formula, system, method, avg. bond length (stretching bonds) [Å], bond-parallel Cartesian force constant k∥ between the two bonded atoms [eV/Å²]
α-cristobalite SiO2(101) with 4.9 single silanols per nm², "band of the symmetric C-H stretch of CH3 bonded to Si (3 modes per cell) at the reacting site before the step O-SiMe3* + AlCl3 → O-AlCl2* + SiMe3Cl (earlier: SiMe3(NMe2) binds at O-H and loses NMe2 as HNMe2), 1.6 nm² cell", r²SCAN+rVV10, 1.095, 30.0